Y2FeSi (Amm2) by r²SCAN => magnetic moment at the Fe site 2.77 Bohr magnetons, magnetic moment at the Si site 0.06 Bohr magnetons
YMg$_{2}$Sn (P4/mmm, no. 123) by r²SCAN => shear elastic modulus 44.0 GPa, Young's modulus of elasticity 105 GPa, lateral contraction ratio ν 0.19, mass density 4.45 g/cm^3, B 55.4 GPa, universal elastic anisotropy index 0.30
LaY6In (P4/mmm) by r²SCAN => interband contribution to ε$_{2}$ at 0.5 eV 61, interband contribution to ε$_{2}$ at 0.75 eV 54, interband contribution to ε$_{2}$ at 1 eV 42, interband contribution to ε$_{2}$ at 1.25 eV 33, interband contribution to ε$_{2}$ at 1.5 eV 25, interband contribution to ε$_{2}$ at 2 eV 16
K$_{2}$WCl$_{6}$ (C2/m, no. 12) by r²SCAN+U+rVV10 => Bader partial charge averaged over K sites 0.88 e, Bader partial charge averaged over W sites 2.13 e, Bader partial charge averaged over Cl sites -0.65 e
Cs$_{2}$SrYbSb$_{2}$ (P-4m2, no. 115) by HSE06 => calculated energy band gap 1.90 eV
BaBiAlS$_{4}$ (P2$_{1}$/m, no. 11) by r²SCAN+rVV10 shifted to the HSE06 gap => direct optical absorption onset E$_{onset}$ at 1 μm⁻¹ 3.01 eV, calculated onset energy in excess of the band gap E$_{g}$ 0.22 eV, direct optical absorption onset E$_{onset}$ at 10 μm⁻¹ 3.26 eV, direct optical absorption coefficient α at λ = 589 nm 0.00 per μm, maximum theoretical PV efficiency for a 0.5-micrometer-thick absorber (direct absorption only) 4.2 %
LiErSe2 (R-3m) by HSE06 (remark: 4f levels left out) => calculated E$_{g}$^dir 3.73 eV
ordered Cs$_{0.5}$Li$_{0.5}$AgCl$_{2}$ (I-42m, no. 121) by r²SCAN+rVV10 => hole effective mass in the ab plane 1.4 m_e, hole effective mass along c 2.4 m_e
Ta$_{2}$NbFe$_{3}$ (P4/mmm, no. 123) by r²SCAN => magnitude of the spin contribution to the tantalum magnetic moment in the presence of SOC 0.33 Bohr magnetons, magnitude of the spin contribution to the niobium magnetic moment in the presence of SOC 0.35 Bohr magnetons, net spin moment μ$_{S}$ from a spin-orbit calculation 3.08 μB per formula unit
BaCaSiO$_{4}$ (P2$_{1}$/m, no. 11) by r²SCAN => effective mass of electrons 0.61 m_e
Sr2Ni3PtSn4 (P-4m2) by r²SCAN => Bader partial charge averaged over Sr sites 1.39 e, Bader partial charge averaged over Ni sites -0.54 e, Bader partial charge averaged over Pt sites -1.22 e, Bader partial charge averaged over Sn sites 0.01 e
AgCr(SO$_{4}$)$_{2}$ (C2/m, no. 12) by r²SCAN+U => magnetic moment 0.00 μB/atom
CsGa$_{3}$S$_{5}$ (P2$_{1}$/c, no. 14) by r²SCAN+rVV10 => 5p orbital population per Cs atom (occupied states) 6.0, barycentre of the filled part of the Cs 5p band referenced to the valence band edge E$_{v}$ -7.15 eV, 4s orbital population per Ga atom (occupied states) 0.9, barycentre of the filled part of the Ga 4s band referenced to the valence band edge E$_{v}$ -7.26 eV, 4p orbital population per Ga atom (occupied states) 1.7, 3p orbital population per S atom (occupied states) 4.7
Ba$_{2}$VO$_{3}$F (Pmmn, no. 59) by HSE06 => calculated energy band gap 2.63 eV
Li$_{2}$CdI$_{4}$ (I-4, no. 82) by r²SCAN with spin–orbit coupling => SOC-corrected r2SCAN band gap 3.13 eV
Ti$_{4}$V(PO$_{4}$)$_{6}$ (R-3, no. 148) by HSE06 => calculated energy band gap 2.21 eV
ordered Mg$_{0.5}$Zn$_{0.5}$S (R3m, no. 160) by r²SCAN => hole effective mass in the ab plane 0.75 m_e, hole effective mass along c 3.0 m_e
Sr2AgZn5 (Cmcm) by r²SCAN => interband contribution to ε$_{2}$ at 0.5 eV 101, interband contribution to ε$_{2}$ at 0.75 eV 74, interband contribution to ε$_{2}$ at 1 eV 51, interband contribution to ε$_{2}$ at 1.25 eV 35, interband contribution to ε$_{2}$ at 1.5 eV 24, interband contribution to ε$_{2}$ at 2 eV 14
ordered Rb$_{2}$Te$_{0.5}$Se$_{0.5}$ (P4/mmm, no. 123) by r²SCAN+rVV10 => closest Rb–Se contact distance 3.50 Å, closest Rb–Te contact distance 3.62 Å
KGaOS (Pmc2$_{1}$, no. 26) by r²SCAN shifted to the HSE06 gap => static index of refraction (electronic only) 1.86, optical dielectric constant 3.47, index of refraction at 589 nm 1.91, static electronic birefringence 0.178, 589 nm birefringence 0.214, Abbe number (ν$_{d}$) 23
NdCuS$_{2}$ (P2$_{1}$/c, no. 14) by r²SCAN => shear elastic modulus 42.2 GPa, Young's modulus of elasticity 108 GPa, lateral contraction ratio ν 0.28, mass density 5.66 g/cm^3, B 79.7 GPa, universal elastic anisotropy index 0.31
Mo$_{3}$Zn$_{3}$C (Fd-3m, no. 227) by r²SCAN (remark: metallic, and in good metals electrons carry most of the heat) => K/G 1.68, longitudinal sound velocity 6.65 km s⁻¹, transverse elastic wave velocity v$_{t}$ 3.83 km s⁻¹, average sound velocity 4.25 km s⁻¹, Debye temperature (Θ$_{D}$) 539 K, κ$_{ph}$,min 1.4 W m-1 K-1
MgSc$_{2}$O$_{4}$ (Fd-3m, no. 227) by r²SCAN => VB1–VB2 splitting 0.00 eV
Cs$_{2}$AgNbO$_{4}$ (I-4, no. 82) by r²SCAN => calculated E$_{g}$^dir 3.55 eV